Pb2TiVO6 (space group Pmm2, #25) by r2SCAN+U → net moment 0.0 μB/atom
C54-titanium disilicide by r2SCAN → net moment 0.0 μB/atom